DFT results

Calculations on the aqueous cleavage of the Si-O bond of Si(OH)3-OH by H3PO4 with H3O⁺ (3 further explicit waters, etchant at 1 mol/L, its parts already together, associative path) with ωB97M-V/SMD//B3LYP-D4 (remark: this method missed its lab check) yield a ΔE_elec of TS1 (Si-O formation) vs. separated reactants of -0.6 kJ/mol, an electronic energy change on forming the intermediate adduct from the isolated reactants of -21.4 kJ/mol and an electronic energy of TS2 (Si-O bond cleavage) relative to the separated reactants of -24.3 kJ/mol.